| compound | functional | remark | result |
|---|---|---|---|
| a-Zr0.7Ta0.3O2.15/4H-SiC stack | r²SCAN with hybrid band edges | a learned potential made the glass | valence-edge offset (barrier for holes) 2.007 eV |
| a-Si0.6Zr0.4O1.71N0.19/GaN stack | r²SCAN with hybrid band edges | a learned potential made the glass | valence-edge offset (barrier for holes) 0.953 eV |
| interface between W3Cr and a-HfSiO4 | r²SCAN with HSE06 band edges | a learned potential made the glass; doubtful | p-type Schottky barrier 4.52 eV |
| interface between Ru3Hf and a-Al2O3 | r²SCAN with HSE06 band edges | a learned potential made the glass; doubtful | p-type Schottky barrier 4.00 eV |